formula & observed & theory & result \\
\hline
F-43m gallium arsenide (110) on a Fd-3m silicon (100) substrate, lattice match 4 & the interface of Si with GaAs: valence band offset 0.05 eV (Si's edge is the higher, Si overlayer on f substrate, photoemission), conduction band offset 0.19 eV (in size, (110) face, amorphous Si on GaAs(110), photoemission) & r2SCAN+rVV10 with HSE06 band edges & valence band step from Si to GaAs -0.136 eV; conduction band step from Si to GaAs 0.0543 eV \\
R-3m La2GeI2(0001) on F-43m CdTe(111)A, fit 2 & - & r2SCAN+rVV10 & interfacial work of separation 0.244 J/m²; shortest interfacial contact distance 3.46 Å; interface dipole potential -0.376 eV \\